Computed values

rhombohedral LiSbTe2 (space group R-3m, no. 166) | PBE+D3 | C33 58.35 GPa | C44 21.66 GPa | Poisson's ratio from the Hill-averaged bulk and shear moduli 0.244 | longitudinal wave velocity of the polycrystalline aggregate 3.477 km s⁻¹ | isotropic aggregate V_S 2.023 km s⁻¹ | Debye temperature Θ_D from the average sound velocity 219.6 K
Sn2SSe3 (space group P3m1) | PBE+D3(BJ) | C33 31.31 GPa | C44 10.97 GPa
In2SeS (space group P-6m2) | DFT (LDA) | C33 39.37 GPa | C44 9.35 GPa | Poisson's ratio from the Hill-averaged bulk and shear moduli 0.282
hexagonal MgBr2 (magnesium dibromide) (space group P6_3/mmc, no. 194) | DFT-PBEsol | C33 111.0 GPa | C44 13.12 GPa
trigonal InSc2N3 (space group P-3m1, no. 164) | DFT-PBEsol | C33 384.9 GPa | C44 102.3 GPa | Poisson's ratio from the Hill-averaged bulk and shear moduli 0.244 | longitudinal wave velocity of the polycrystalline aggregate 7.917 km s⁻¹ | isotropic aggregate V_S 4.608 km s⁻¹ | Debye temperature Θ_D from the average sound velocity 672.1 K
wurtzite gallium monophosphide | DFT (r2SCAN) | C33 196.0 GPa | C44 48.53 GPa
Al4PBi2Sb (space group P3m1) | DFT-PBE | C33 102.6 GPa | C44 21.41 GPa | Poisson's ratio from the Hill-averaged bulk and shear moduli 0.276 | longitudinal wave velocity of the polycrystalline aggregate 4.099 km s⁻¹ | isotropic aggregate V_S 2.280 km s⁻¹ | Debye temperature Θ_D from the average sound velocity 246.0 K
trigonal GaInN2 (space group P3m1, no. 156) | DFT (LDA) | C33 331.6 GPa | C44 60.35 GPa